Computed values

- O in an interstitial site at the Σ5 (210)[001] symmetric tilt grain boundary of fcc Cu, 1 O/(0.14 nm² GB), tension ⊥ GB, T = 0 K, fixed lateral cell, 30-site bicrystal, min. width 3.6 Å, GB–GB distance 12 Å, ε vs. clean bicrystal length, tension > 0: RPBE (remark: not fully relaxed; a rearranged structure's, as it has already given way in part) normal stress (at 28.5% strain) 6.7 GPa, normal stress (at 30% strain) 6.0 GPa